{"compound": "LiUOsO6", "space_group": "P312", "method": "DFT (r2SCAN)", "mass density [g/cm3]": 8.57, "ΔE vs. competing phases [meV/atom]": 35, "cohesive energy (E_coh) [eV/atom]": 5.84}
{"compound": "CeLa2As3", "space_group": "P-3m1", "method": "hybrid DFT (HSE06)", "largest atomic magnetic moment [μ_B]": 1.00, "magnetization [T]": 0.07}
{"compound": "Lu3BO6", "space_group": "P-62m", "method": "PBE0", "E_f [eV/atom]": -3.40}
{"compound": "rock-salt PbTe", "method": "r2SCAN with spin-orbit coupling", "VB-edge spin splitting Δ_v from r2SCAN [meV]": 0.000, "r2SCAN Rashba coefficient α_R at the valence band maximum [eV Å]": 0.00, "CBM spin splitting (r2SCAN) [meV]": 0.000, "Rashba parameter at the conduction band minimum (r2SCAN) [eV Å]": 0.00, "valence-band-edge valley splitting calculated with r²SCAN [meV]": 0.000}
{"compound": "BaZnBr4", "space_group": "P-421c", "method": "PBEsol, quasi-harmonic to first order", "α_L (directional mean, 300 K, PBEsol) [ppm/K]": 32.6, "PBEsol Grüneisen parameter γ at 300 K": 0.86}
{"compound": "Ru5IrSi4", "space_group": "P4/mmm", "system": "no spin", "method": "DFT-PBE", "bulk elastic modulus [GPa]": 268}
{"compound": "Au3CuS4", "space_group": "C2/m", "method": "r2SCAN+rVV10", "magnetic moment [Bohr magnetons per atom]": 0.00}
{"compound": "Ni3Ca2O8", "space_group": "C2/m", "method": "r2SCAN+U", "E_f [eV/atom]": -1.59}
{"compound": "CuLaSiH", "space_group": "P4/nmm", "method": "DFT (r2SCAN)", "mean atomic volume [Å³ per atom]": 16.4}
{"compound": "GaMgSc", "space_group": "P-62m", "method": "DFT (r2SCAN)", "mass density [g/cm3]": 3.74, "ΔE vs. competing phases [meV/atom]": 159, "cohesive energy (E_coh) [eV/atom]": 3.18, "total DOS at the Fermi energy [per eV per atom]": 0.54}
{"compound": "Rb3NiO6", "space_group": "C2/c", "method": "r2SCAN+U", "E_f [eV/atom]": -1.07}
{"compound": "GeBr3", "space_group": "C2/m", "method": "r2SCAN+D4", "magnetic moment [Bohr magnetons per atom]": 0.00}
{"compound": "ReLi6O6", "space_group": "P-1", "method": "DFT (r2SCAN)", "remark": "the magnetic order is undecided", "magnetic moment [Bohr magnetons per atom]": 0.08}
{"compound": "NiBi2Ag2Li2O8", "space_group": "P2/m", "method": "r2SCAN+U", "magnetic moment [Bohr magnetons per atom]": 0.00}
{"compound": "Co5Sc", "space_group": "P6/mmm", "method": "DFT-PBE", "magnetic moment [Bohr magnetons per atom]": 1.18}
{"compound": "BiMnF6", "space_group": "P42/m", "method": "r2SCAN+U+rVV10", "mass density [g/cm3]": 6.39, "ΔE vs. competing phases [meV/atom]": 49}
{"compound": "Ag2AcLaSb4", "space_group": "Cm", "method": "r2SCAN+rVV10", "magnetic moment [Bohr magnetons per atom]": 0.00}
{"compound": "Cr4K3F12", "space_group": "R-3", "system": "transition: Curie", "method": "r2SCAN+U fit to orders, Monte Carlo", "Curie temperature from exchange parameters fitted to energies of magnetic configurations [K]": 171}
{"compound": "CdBaOS", "space_group": "Cmcm", "method": "DFT (r2SCAN)", "mass density [g/cm3]": 5.68, "cohesive energy (E_coh) [eV/atom]": 4.06}
{"compound": "AuMo3Rb2As3", "space_group": "P21/m", "method": "hybrid DFT (HSE06)", "calculated bandgap energy [eV]": 0.00}
{"compound": "cubic spinel Fe2CoO4", "system": "start: HSE06", "method": "spin-polarised G0W0 from HSE06", "energy of the lowest unoccupied d state relative to the CBM (G0W0 on HSE06) [eV]": 0.00}
{"compound": "Ti3O4", "space_group": "I4/mmm", "method": "DFT (r2SCAN)", "magnetic moment [Bohr magnetons per atom]": 0.00}
{"compound": "FeY2NaO6", "space_group": "P21/c", "method": "DFT-PBE", "mass density [g/cm3]": 4.99, "ΔE vs. competing phases [meV/atom]": 36, "cohesive energy (E_coh) [eV/atom]": 5.74}
{"compound": "CsBS2", "space_group": "I4/mcm", "system": "NM calculation", "method": "DFT (r2SCAN)", "E_f [eV/atom]": -0.98}